Crystal  Symmetry  Case  Functional  Remark  Substitution energy E_sub [eV]
HgMgSe2  P63mc, No. 186  Sb(Se) defect (next to 1 Hg and 3 Mg), substitution level 1/16  PBEsol+D3  doubtful: it includes the strain energy of another functional's geometry  2.9
Si4GeC3  P-43m  As substituting for Ge, 1 in 4  LDA  doubtful: it includes the strain energy of another functional's geometry  -1.3
HfSiC2  P3m1  P substituting for C (next to 1 Hf and 3 Si), 1 in 18  r2SCAN+D3(BJ)  -  -0.7
SiGe  R3m, No. 160  Ga(Si) defect (next to 1 Ge and 3 Si), +0.5% biaxial strain in the (0001) plane (cubic {111}), 1 in 16 substituted  PBEsol  doubtful  0.3
ZrTa4C5  R-3m, No. 166  Mo(Zr) defect, substitution level 1/4  PET-OMAD-S (machine-learned potential)  -  2.5
Ba2ZrTiO6  P4mm, No. 99  N(O) defect (next to 2 Zr), substitution level 1/24  PBE  -  5.6
Nb  -  Hf(Nb) defect, substitution level 1/32  SevenNet-0 (machine-learned potential)  -  0.3
GaBP2  P-4m2  Fe substituting for Ga, 1 in 8  RPBE  doubtful: it includes the strain energy of another functional's geometry  0.4